Calculated properties

crystal & space group & system & method & remark & result \\
\hline
Sc2PbSnO6 & R3 & +1% biaxial strain in the (0001) plane & HSE06 & - & calculated band-gap energy 3.50 eV \\
zinc nitride ZnN6 & P21/c, no. 14 & - & r2SCAN+D3(BJ) & - & average volume per atom 13.5 Å³ per atom \\
Ti2SiO & R3m, no. 160 & - & MACE-MPA-0 (machine-learned potential) & doubtful: it relaxed to a cell whose proportions differ from the given one's by over 8%; without LO-TO splitting & maximum zone-center phonon frequency (no LO-TO splitting) 347 cm^-1 \\
Mn-Ga compound MnGa4 & Im-3m, no. 229 & biaxially strained by -1% in the (001) plane & r2SCAN+rVV10 & - & total magnetic moment per atom 0.00 Bohr magnetons per atom \\